First-principles data

RhBiSe in #198
functional: PET-OMat-S+D3(BJ) (machine-learned potential)
formation enthalpy: -0.4 eV/atom

HfZrTi2As2 in I4mm
functional: TPSS
remark: doubtful: it includes the strain energy of another functional's geometry
formation enthalpy: -1.0 eV/atom

Y3RuAu2 in #123
functional: SevenNet-0 (machine-learned potential)
formation enthalpy: -0.7 eV/atom

NaLi2Fe3O6 in #12
functional: HSE06 hybrid DFT
formation enthalpy: -1.8 eV/atom

Hf3S2Se2Te2 in #12
functional: r2SCAN+D3(BJ)-ATM
formation enthalpy: -1.5 eV/atom

Pb2HgS3 in #63
functional: PET-MAD-S 1.6 (machine-learned potential)
formation enthalpy: -0.5 eV/atom

Pb6S5 in #12
functional: PET-OMAD-S (machine-learned potential)
formation enthalpy: -0.4 eV/atom

chalcopyrite copper thiogallate in #122
functional: DFT (PBEsol)
formation enthalpy: -0.6 eV/atom